Calculations on the (031) facet of CoNi<sub>2</sub>Si<sub>6</sub> in Cmcm, no. 63 (no spin) with PBEsol yield a surface energy of 1.65 J/m2.

Calculations on the (021) surface of SrIr2O6 in C2/m with r2SCAN yield a surface energy of 0.91 J/m2.